Calculated properties

BaLaAgS3 (Cmcm), (011) surface, ending in Ag over S, from the bulk band edges; HSE; ionization energy: 6.1 eV
Ba2MgUO6 (Fm-3m), (100) surface, ending in Ba2O2 over MgUO4, from the bulk band edges; HSE; ionization energy: 5.1 eV
zinc-blende boron nitride, Liᵢ migration, 1+ charge state; HSE (remark: this method missed its lab check); 3D migration barrier: 1.79 eV
Mn₅Ge(110) surface (Cmmm), Mn termination above Mn and Ge and, on the other side, Mn termination above Mn, Mn and Ge; r²SCAN; surface energy averaged over both terminations: 1.70 J m-2; average isotropic surface stress (positive = tensile): 0.6 N/m
rubidium uranyl nitrate (R3̄c), neutral missing N atom, N-rich growth conditions; r²SCAN; energy of formation: 2.4 eV
MgAl2S4 (Pnma), Eu on Mg's site, in the growth that favours it most; r2SCAN with HSE06 band edges; formation energy with the Fermi level at midgap: 1.09 eV
HoIr2 (Fd-3m), (100) surface, ending in half a plane of Ir over Ho; r²SCAN; E_surf: 2.2 J m-2
2H-tungsten diselenide (P6₃/mmc), H-Mo pair (Hᵢ–Mo(W)); HSE (remark: shallow levels aren't counted); maximum stable charge: 1 e; most negative thermodynamically stable charge state: 0 e
InAl2P3 (Cc), interstitial P, in the growth that favours it most; r2SCAN with HSE06 band edges (remark: further charges may be stable); formation energy in the +3 charge state with the Fermi level at the valence band maximum: 2.13 eV; formation energy in the +2 charge state with the Fermi level at the valence band maximum: 2.33 eV; formation energy in the +1 charge state with the Fermi level at the valence band maximum: 2.21 eV; formation energy in the 0 charge state with the Fermi level at the valence band maximum: 3.31 eV; formation energy in the -1 charge state with the Fermi level at the valence band maximum: 4.60 eV; formation energy in the -2 charge state with the Fermi level at the valence band maximum: 7.65 eV
cesium hydroxide (Pnma), self-localized hole; r²SCAN; polaron binding energy: 1.10 eV; energy level above the valence band maximum: 3.11 eV; lattice deformation energy: 2.01 eV; hopping barrier: 0.16 eV
zinc-blende magnesium selenide (F4̄3m), missing Mg atom; r2SCAN+rVV10 with HSE06 band edges (remark: further charges may be stable); transition level (2+/-) above Ev: 0.89 eV; transition level (2+/-) below Ec: 2.77 eV; double acceptor level (-/2-) above Ev: 2.31 eV; double acceptor level (-/2-) below Ec: 1.35 eV
ordered Hf₀.₅Zr₀.₅O₂ (Pc), Sc-La pair (Sc(Hf)–La(Zr)), atomically ordered alloy; HSE (remark: the host may rearrange around La_Zr–Sc_Hf(+2)); total magnetic moment in charge state +2: 2 Bohr magnetons